{"formula": "Li2BC", "sg": "R3m", "xc": "GGA-PBEsol", "volume [Å³ per atom]": 10}
{"formula": "Na3CaFe2(PO4)3", "sg": "R-3c", "xc": "r2SCAN+U", "lowest optical vibration [cm⁻¹]": -344}
{"formula": "tetragonal LiBO2", "case": "temperature: 300", "xc": "r²SCAN", "lattice thermal conductivity along c at 300 K by the Boltzmann equation in r2SCAN [W/(m K)]": 37.82}
{"formula": "Li4MgZr15N20", "sg": "Pm", "xc": "r²SCAN", "shear modulus [GPa]": 155, "Young's modulus [GPa]": 376}